Simulation summary

compound; space group; case; method; effective mass of electrons [m_0]
SnSi2O6; C2; at 3 GPa; GGA-PBE; 0.56
orthorhombic Cd₂Zn₃Se₄Te; No. 44; +1.5% (001) biaxial strain; revPBE; 0.07